Simulation summary

- Sr2CuTe2F2 (space group P-4m2): DFT-r2SCAN electrons per atom (filled shells, Cu 3d) 9.7, band centre from the Fermi level (filled shells, Cu 3d) -2.34 eV, electrons per atom (filled shells, Te 5s) 1.8, band centre from the Fermi level (filled shells, Te 5s) -10.60 eV, electrons per atom (filled shells, Te 5p) 5.0, band centre from the Fermi level (filled shells, Te 5p) -2.01 eV
- cesium strontium chloride (CsSr2Cl5) (space group Immm, orthorhombic): r2SCAN+rVV10 electrons per atom (filled shells, Cs 5p) 6.0, band centre from the valence band top (filled shells, Cs 5p) -6.40 eV, electrons per atom (filled shells, Cl 3p) 5.8, band centre from the valence band top (filled shells, Cl 3p) -1.37 eV
- La6As2TeSe3 (space group C2/m, monoclinic): r2SCAN+rVV10 electrons per atom (filled shells, La 5d) 2.1, electrons per atom (filled shells, La 4f) 0.2, band centre from the Fermi level (filled shells, La 4f) -2.33 eV, electrons per atom (filled shells, As 4s) 1.5, band centre from the Fermi level (filled shells, As 4s) -10.66 eV, electrons per atom (filled shells, As 4p) 3.7
- intermetallic Cr3Pd12Ga (space group P4/mmm, tetragonal): DFT-r2SCAN electrons per atom (filled shells, Cr 3d) 4.8, band centre from the Fermi level (filled shells, Cr 3d) -1.84 eV, electrons per atom (filled shells, Pd 4d) 9.3, band centre from the Fermi level (filled shells, Pd 4d) -2.80 eV, electrons per atom (filled shells, Ga 4s) 1.2, band centre from the Fermi level (filled shells, Ga 4s) -6.52 eV
- Cu(VO)2(PO4)2 (space group P21/c): r2SCAN+U electrons per atom (filled shells, O 2p) 5.0, band centre from the valence band top (filled shells, O 2p) -4.26 eV
- barium manganese aluminum telluride (Ba2MnAlTe5) (space group Cmc21, orthorhombic): r2SCAN+rVV10 electrons per atom (filled shells, Ba 5p) 6.0, band centre from the Fermi level (filled shells, Ba 5p) -13.03 eV, electrons per atom (filled shells, Mn 3d) 5.4, band centre from the Fermi level (filled shells, Mn 3d) -3.28 eV, electrons per atom (filled shells, Al 3p) 1.9, electrons per atom (filled shells, Te 5s) 1.8
- intermetallic Pt2Ag2Au3 (space group C2/m, monoclinic): DFT-r2SCAN electrons per atom (filled shells, Pt 5d) 9.2, band centre from the Fermi level (filled shells, Pt 5d) -2.45 eV, electrons per atom (filled shells, Ag 4d) 9.8, band centre from the Fermi level (filled shells, Ag 4d) -4.48 eV, electrons per atom (filled shells, Au 5d) 9.8, band centre from the Fermi level (filled shells, Au 5d) -4.27 eV
- cadmium uranium bromide (CdUBr6) (space group C2/m, monoclinic): r2SCAN+rVV10 electrons per atom (filled shells, Cd 4d) 10, band centre from the valence band top (filled shells, Cd 4d) -8.53 eV, electrons per atom (filled shells, U 6d) 2.3, electrons per atom (filled shells, U 5f) 2.9, band centre from the valence band top (filled shells, U 5f) -0.83 eV, electrons per atom (filled shells, Br 4p) 5.3